First-principles data

BaHfN2O8 (P-3, No. 147) by MACE-MPA-0 (machine-learned potential) -> volume per atom 12.9 Å³ per atom
intermetallic V3Ag (Pm-3m, No. 221), at 2.5 GPa by r2SCAN+rVV10 -> volume per atom 14.0 Å³ per atom
LuOF (R-3m) by DFT (PBEsol) -> volume per atom 12.3 Å³ per atom
LaPd4Ga (Cmmm) by r2SCAN+rVV10 -> volume per atom 18.0 Å³ per atom